Calculated properties

Crystal & Case & Method & Remark & Relative energy ΔE of the reactant complex (free gas + empty glass = 0) [eV] \\
\hline
amorphous SiO2 with one OH group to six Si (modelled as Si36O75H6) & reaction Si-O + HBr → Si-Br + H-O of one molecule with one Si-O bond, at one 1.63 Å bond picked for a low transition state, with the attacked Si bonded to 4 O, and the leaving O to 2 Si at an angle of 136° to the bond & rev-vdW-DF2 on r2SCAN+rVV10 geometries & not checked against measurements; the glass is a bond-switching model & -0.15 \\
a-GeSe & reaction Ge-Se + HCl → Ge-Cl + H-Se of one molecule with one Ge-Se bond, cleavage of one 2.41 Å bond selected for a low-lying TS, attacked Ge coordinated to 1 Se and 3 Ge, departing Se to 2 Ge, bond angle 113° at that Se & r2SCAN on r2SCAN+rVV10 geometries & not checked against measurements; a learned potential made the glass & -0.30 \\